Calculations on CaHgO₂ (R3̄m, #166) with r2SCAN meta-GGA yield a me* of 0.66 mₑ.